Simulation summary

Task: estimate the PET-MAD-S 1.6 (machine-learned potential) result for MgZnHg4Se4Te2 (Cm) (under an applied pressure of 8 GPa).
Answer: lowest zone-center optical phonon frequency (negative if imaginary) 18.62 cm⁻¹

Task: estimate the DFT (r2SCAN) result for BaZnGa3 (I-4m2).
Answer: lowest zone-center optical phonon frequency (negative if imaginary) 61.39 cm⁻¹

Task: estimate the DFT-PBEsol result for HfTa2W3 (Amm2).
Answer: lowest zone-center optical phonon frequency (negative if imaginary) 99.73 cm⁻¹, e-ph coupling constant 0.550 and conduction-electron mean free path at room temperature 6.323 nm

Task: estimate the MACE-MPA-0+D3(BJ) (machine-learned potential) result for ordered Cd0.75Zn0.25O (P-43m) ((110) biaxial strain, ε∥ = +1%, ε⊥ = 0).
Answer: lowest zone-center optical phonon frequency (negative if imaginary) 72.05 cm⁻¹

Q: What does PET-MAD-S 1.6 (machine-learned potential) give for AgHBrI (Pm)?
A: The lowest zone-center optical phonon frequency (negative if imaginary) is -26.41 cm⁻¹.

Task: estimate the DFT-PBEsol result for Co2PdSn4 (R-3m) ((0001) plane strained biaxially by +2.25%).
Answer: lowest zone-center optical phonon frequency (negative if imaginary) 87.94 cm⁻¹

Q: What does DFT (r2SCAN) give for K2NiF4-type Rb2MgF4 (I4/mmm)?
A: The lowest zone-center optical phonon frequency (negative if imaginary) is 83.02 cm⁻¹, the mean high-frequency relative permittivity is 2.077, the static refractive index n(0) averaged over directions is 1.441 and the linear birefringence (e-ray index minus o-ray index) is -0.005.

Q: What does rVV10 give for MnFeSe2 (P-4m2) (in the MnFeS2 lattice) (remark: doubtful)?
A: The lowest zone-center optical phonon frequency (negative if imaginary) is 116.7 cm⁻¹.

Task: estimate the PET-MAD-S 1.6 (machine-learned potential) result for Li4RaSb2 (R-3m) ((0001) plane strained biaxially by +0.5%).
Answer: lowest zone-center optical phonon frequency (negative if imaginary) 44.61 cm⁻¹

Task: estimate the DFT-PBEsol result for VMo (Imma) (on the lattice of NbMo).
Answer: lowest zone-center optical phonon frequency (negative if imaginary) 163.1 cm⁻¹, e-ph coupling constant 0.392 and conduction-electron mean free path at room temperature 6.439 nm

Q: What does DFT-PBEsol give for LaAg2Pt3 (Cmmm)?
A: The lowest zone-center optical phonon frequency (negative if imaginary) is 38.89 cm⁻¹, the e-ph coupling constant is 0.322 and the conduction-electron mean free path at room temperature is 9.459 nm.

Task: estimate the PET-OMat-S (machine-learned potential) result for In5As4Sb (I-4) (+2.4% shear strain between [001] and [110]).
Answer: lowest zone-center optical phonon frequency (negative if imaginary) 52.93 cm⁻¹

Q: What does HISS give for CsSeO4 (P-1)?
A: The lowest zone-center optical phonon frequency (negative if imaginary) is 36.56 cm⁻¹.

Q: What does HISS+SOC give for TiTa2W (P4/mmm)?
A: The lowest zone-center optical phonon frequency (negative if imaginary) is 97.60 cm⁻¹.

Task: estimate the DFT-PBEsol result for BaCaHg2Al2 (P-3m1).
Answer: lowest zone-center optical phonon frequency (negative if imaginary) 59.63 cm⁻¹

Task: estimate the DFT-PBEsol result for Al2SiO5 (Cmcm) (in the Al2TiO5 lattice).
Answer: lowest zone-center optical phonon frequency (negative if imaginary) 125.9 cm⁻¹, mean high-frequency relative permittivity 3.261 and static refractive index n(0) averaged over directions 1.806
In experiments on unstrained Al2SiO5 (sillimanite), the refractive index is 1.66 (at 589 nm, mean index).

Task: estimate the DFT (r2SCAN) result for Ba2La2InGa3Al4 (I4mm).
Answer: lowest zone-center optical phonon frequency (negative if imaginary) 64.37 cm⁻¹

Q: What does DFT-PBEsol give for ZrTaNb4N6 (P-6m2)?
A: The lowest zone-center optical phonon frequency (negative if imaginary) is 79.91 cm⁻¹, the ab-plane electron-phonon resistivity at room temperature is 21.09 μΩ·cm, the 300 K lattice-scattering resistivity along c is 35.02 μΩ·cm, the e-ph coupling constant is 0.259 and the conduction-electron mean free path at room temperature is 10.47 nm.

Task: estimate the DFT-PBEsol result for Cd5S2Se2Te (R3m).
Answer: lowest zone-center optical phonon frequency (negative if imaginary) 39.61 cm⁻¹

Q: What does hybrid DFT (HSE06) give for WSnO4 (Pnna) (+1% biaxial strain in the (001) plane)?
A: The lowest zone-center optical phonon frequency (negative if imaginary) is -37.61 cm⁻¹.

Task: estimate the PET-OMAD-S (machine-learned potential) result for Ge3C (P3m1).
Answer: lowest zone-center optical phonon frequency (negative if imaginary) -232.5 cm⁻¹

Task: estimate the DFT (r2SCAN) result for SnSi4C (Imm2) (at 4 GPa).
Answer: lowest zone-center optical phonon frequency (negative if imaginary) 74.16 cm⁻¹

Q: What does DFT-PBEsol give for defect chalcopyrite ZnGa2Te4 (I-4)?
A: The lowest zone-center optical phonon frequency (negative if imaginary) is 57.30 cm⁻¹, the directionally averaged lattice thermal conductivity κL at room temperature is 3.866 W/(m K), the κL perpendicular to c at room temperature is 3.663 W/(m K), the c-axis component of the lattice thermal conductivity tensor at room temperature is 4.274 W/(m K) and the average κL at room temperature (isotopically pure) is 3.948 W/(m K).

Q: What does PET-OMat-S+D3(BJ) (machine-learned potential) give for ordered SrSe0.8Te0.2 (I4/m)?
A: The lowest zone-center optical phonon frequency (negative if imaginary) is 61.66 cm⁻¹, the directionally averaged lattice thermal conductivity κL at room temperature is 6.755 W/(m K), the κL perpendicular to c at room temperature is 6.309 W/(m K), the c-axis component of the lattice thermal conductivity tensor at room temperature is 7.647 W/(m K) and the average κL at room temperature (isotopically pure) is 6.924 W/(m K).

Task: estimate the DFT-PBEsol result for Ca2OTe (P4/nmm).
Answer: lowest zone-center optical phonon frequency (negative if imaginary) 58.33 cm⁻¹, mean high-frequency relative permittivity 5.927, average linear CTE at room temperature 13.32 10⁻⁶/K, linear thermal expansion coefficient perpendicular to the c axis at room temperature 12.69 10⁻⁶/K, αc at room temperature 14.57 10⁻⁶/K and average Grüneisen parameter at room temperature 1.330

Task: estimate the DFT-PBEsol result for Na2MgCdAs2 (P-4m2).
Answer: lowest zone-center optical phonon frequency (negative if imaginary) 87.38 cm⁻¹

Task: estimate the DFT (r2SCAN) result for BaNiSn3 (I4mm) (+1% biaxial strain in the (001) plane).
Answer: lowest zone-center optical phonon frequency (negative if imaginary) 76.57 cm⁻¹

Task: estimate the rVV10 result for TiMoS3Te (P3m1) (under an applied pressure of 4 GPa).
Answer: lowest zone-center optical phonon frequency (negative if imaginary) 33.11 cm⁻¹

Q: What does DFT-PBEsol give for MoVC (I-42d)?
A: The lowest zone-center optical phonon frequency (negative if imaginary) is -113.0 cm⁻¹.

Task: estimate the hybrid DFT (HSE06) result for TaVWRu (P4mm) (-3% uniaxial strain parallel to [110]).
Answer: lowest zone-center optical phonon frequency (negative if imaginary) 106.1 cm⁻¹

Q: What does DFT (r2SCAN) give for magnesium silicide (Fm-3m) (under an applied pressure of 1.5 GPa)?
A: The lowest zone-center optical phonon frequency (negative if imaginary) is 274.6 cm⁻¹.

Task: estimate the DFT-PBEsol result for InGa3AlN5 (R3m).
Answer: lowest zone-center optical phonon frequency (negative if imaginary) 66.97 cm⁻¹